Be7Si2O11 (#4) was studied in r2SCAN, where its heat of formation equals -2.9 eV per atom. Within r2SCAN, La3ZrN4 (#12) is found to have a heat of formation of -1.6 eV per atom. Within r2SCAN+U, Al2RuVO6 (#194) is found to have a heat of formation of -2.4 eV per atom. NbTc2 (#139) was studied in r2SCAN, where its heat of formation equals -0.1 eV per atom. Within r2SCAN, Ta2ReOs (#225) is found to have a heat of formation of -0.4 eV per atom. AlTiN (#160) was studied in r2SCAN, where its heat of formation equals -1.3 eV per atom. LiInAlSi2N5 (#4) was studied in HSE06, where its heat of formation equals -1.0 eV per atom. Within r2SCAN, Zn3MnVN4 (#1) is found to have a heat of formation of -0.5 eV per atom. Within r2SCAN+U, calcite-type FeBO3 (R-3c) is found to have a heat of formation of -2.2 eV per atom. Within r2SCAN, La2Be2GaGe (#186) is found to have a heat of formation of -0.5 eV per atom. Within r2SCAN+U+rVV10, Cr2Ru2O11 (#155) is found to have a heat of formation of -1.3 eV per atom. Within r2SCAN, TaAs (P63/mmc) is found to have a heat of formation of -0.5 eV per atom. Within r2SCAN+rVV10, Ag2CuVTe4 (#111) is found to have a heat of formation of -0.2 eV per atom. Ho4Ga2AlSi2 (C2/m) was studied in r2SCAN, where its heat of formation equals -0.8 eV per atom. Within r2SCAN, ordered Zr0.75Ti0.25B2 (#191) is found to have a heat of formation of -1.1 eV per atom. Within r2SCAN, Lu2RuO5 (#12) is found to have a heat of formation of -2.9 eV per atom.